Computed values

Ru2Si (C2/m, monoclinic), neutral Ru on the Si site, silicon-rich, 36 atoms/cell by HSE06 (remark: doubtful: it includes the strain energy of another functional's geometry) → defect formation energy 4.04 eV
RhNiZn2 (110) (Fm-3m, cubic), 4.1 Å thick by r2SCAN → surface energy 1.74 J/m²
Ti4IrRh (P4/mmm, tetragonal) by PET-OMAD-S (machine-learned potential) → energy of formation -0.67 eV per atom
Pt5Se6Te4 (P-3m1, trigonal), Nb substituting for Pt (next to 3 Se and 3 Te), 1 in every 20 substituted by r2SCAN+D3(BJ) → substitution energy 0.05 eV
Sc5Co4Ga (110) (P4/mmm, tetragonal), 4.4 Å thick by PBEsol+DMFT → largest lasting moment of a d shell in the paramagnet 0.438 μB, largest instantaneous moment of a d shell 1.463 μB, mass enhancement of the quasiparticles 1.405
Y2Mg3SiGe (P-1, triclinic) by r2SCAN → energy of formation -0.52 eV per atom
orthorhombic AgInSe2 (100), 11.0 Å thick by r2SCAN+rVV10 → electron affinity 4.72 eV
ScZn2 (P63/mmc), Mg substituting for Zn (6-fold site), 1 in 24 by SevenNet-l3i5 (machine-learned potential) → substitution energy 0.55 eV
CaIrP, (100) film, about 8 Å thick (on the ordered crystal's own axes), with Sr for the outermost Ca by HSE06 → work function 3.30 eV
BaSrGe2 (010) (Pmc21, orthorhombic), 12.5 Å thick by PBEsol → density of states within about 0.2 eV of the Fermi level 0.703 states/eV per atom
Fe4IrAl5 (110) (P4/mmm, tetragonal), 6.1 Å thick by HISS (remark: doubtful: it includes the strain energy of another functional's geometry) → surface energy 1.14 J/m²
LaAu2Ag2 (I4/mmm), (101) surface, 11.5 Å film by HSE06 → calculated band gap 0.00 eV
Zn7S4Se3 (R3, rhombohedral), P substituting for Se, 1 in every 6 substituted by r2SCAN → substitution energy 2.31 eV
CsKIn2I4 (P2/m, monoclinic), neutral Cs vacancy, 32-atom supercell by PBEsol → net spin moment of the cell 1 μB, largest spin moment on one atom 0.322 μB
In2Ga4Te5Se (Cm, monoclinic) by rev-vdW-DF2 → volume 31.3 Å³ per atom
L12 Fe3Ga (Pm-3m), Be substituting for Fe, 16.7% Be by HSE06 → density of states within about 0.4 eV of the Fermi level 0.332 states/eV per atom, spin polarisation near the Fermi level -25.08 %, net spin moment of the cell 13.17 μB, largest spin moment on one atom 2.881 μB